bare amorphous Al2O3, one impact of a neutral 50 eV Ar atom, incident along the normal, on a line that passes 0.83 Å from O 1.5 Å below the top and 1.21 Å from Al 1.9 Å below the top, slab at 0 K, depths below the host's highest atom, negative above it; r2SCAN molecular dynamics (remark: one trajectory, not a mean; a learned potential made the glass); projectile KE after 26.5 fs: 12.18 eV; projectile KE after 36.1 fs: 7.55 eV; projectile KE after 70.1 fs: 1.70 eV; projectile KE after 113.7 fs: 2.24 eV; projectile KE after 217.4 fs: 0.18 eV; projectile KE after 298.7 fs: 0.14 eV